Crystal & Symmetry & Case & Theory & Remark & Dopant segregation energy at the site closest to the fault plane, taken from the side of the polar fault with the lower dopant energy, negative values meaning segregation is favored [eV] & Dopant segregation energy at the most favorable site near the fault, taken from the side of the polar fault with the lower dopant energy, negative values meaning segregation is favored [eV] \\
\hline
indium monoarsenide (InAs) & F4̄3m, cubic & substitutional C solute on the As site at a coherent (111) twin boundary, twinned by rotation, not reflection, net charge -1 & HSE06 on r2SCAN geometries & not checked against measurements & 0.024 & 0.009 \\